First-principles data

- monoclinic C10H20F2N2O2Si2 [P21/c]: r²SCAN+rVV10 average volume of nitrogen atoms by Bader partitioning 11.0 Å3, average volume of hydrogen atoms by Bader partitioning 7.0 Å3, average volume of silicon atoms by Bader partitioning 3.9 Å3, average volume of carbon atoms by Bader partitioning 10.2 Å3, average volume of oxygen atoms by Bader partitioning 16.3 Å3, average volume of fluorine atoms by Bader partitioning 16.2 Å3